{"compound": "ZnMnSeTe", "space_group": "#6", "method": "DFT (PBEsol)", "average volume per atom [A^3/atom]": 20.4}
{"compound": "alpha-ZrNCl", "space_group": "#59", "method": "vdW-DF2", "average electron effective mass [m0]": 0.57}
{"compound": "AlNO4", "space_group": "#152", "system": "[0001], [1-100] shear strain component = +1.5%", "method": "DFT (PBEsol)", "average electron effective mass [m0]": 0.55}
{"compound": "ordered Zr0.5Ti0.5N", "space_group": "#123", "system": "P = 1.5 GPa", "method": "PET-OMAD-S (machine-learned potential)", "min. optical phonon freq. at Γ (imag. as negative) [1/cm]": 227.7}
{"compound": "ZrSnS2Se2", "space_group": "P3m1", "system": "+2% uniaxial strain along [1-100], other dimensions held", "method": "PBE+D3(BJ)", "calculated smallest direct gap [eV]": 1.136}
{"compound": "InGa2Al3P6", "space_group": "Pm", "method": "GFN1-xTB (tight binding)", "average volume per atom [A^3/atom]": 22.4}
{"compound": "InBNSb", "space_group": "#156", "system": "fixed InBNAs cell", "method": "r2SCAN meta-GGA", "average nearest-neighbor distance ⟨dNN⟩ [Å]": 1.835, "average Sb-site bond length (3 nearest neighbors) [Å]": 2.194}
{"compound": "ordered Cd0.25Zn0.75Te", "space_group": "#115", "method": "DFT (PBEsol)", "average volume per atom [A^3/atom]": 29.4}
{"compound": "WSSe", "space_group": "#164", "system": "(0001) plane strained biaxially by -1.2%", "method": "PBE+D3(BJ)", "average volume per atom [A^3/atom]": 18.3}
{"compound": "BVCSn", "space_group": "#156", "method": "PET-OMat-S (machine-learned potential)", "min. optical phonon freq. at Γ (imag. as negative) [1/cm]": 66.42}
{"compound": "ordered CdS0.25Se0.5Te0.25", "space_group": "#156", "system": "(0001) plane strained biaxially by -0.75%", "method": "DFT (PBE)", "strain energy Es [meV/atom]": 0.931, "average in-plane normal stress (+ tensile, − compressive) [GPa]": -0.571}
{"compound": "ZrPdSe4", "space_group": "#10", "method": "vdW-DF", "average volume per atom [A^3/atom]": 26.6}